Simulation summary

According to BEEF-vdW on rescaled rev-vdW-DF2 geometries, one platinum atom incorporated on the niobium sublattice of NbSi2 at 4.1 Å below the silicon-terminated (10-12) face (remark: the same calculation in rev-vdW-DF2 missed its lab check on pure metals) has a formation energy of substitutional Pt on the Nb site (referenced to the elemental solids) of 1.55 eV.

According to B2GP-PLYP-D3(BJ)//ωB97X-D3(BJ), the gas-phase dissociative electron attachment e⁻ + HfCp2Me2 → HfCp2Me⁻ + CH3 (remark: not checked against measurements) has a thermochemical threshold E_th(0 K) of 2.69 eV.